Crystal; Space group; Method; Remark; Relative total energy (C2/c phase taken as zero) [meV atom⁻¹]
stishovite (SiO₂); -; PET-OMAD-S (machine-learned potential); -; 58.61
SbO2; I41/amd; MACE-MPA-0 (machine-learned potential); -; 208.9
α-quartz GeO2; P3221; rSCAN; doubtful: it includes the strain energy of another functional's geometry; -46.53
YMn₂O₄; R3̄m; SevenNet-l3i5 (machine-learned potential); -; 32.36